Si: the Si(001) surface with 2 F and 1 O added, structure 8afe67
functional: PBEsol
energy from the start: -3.72 eV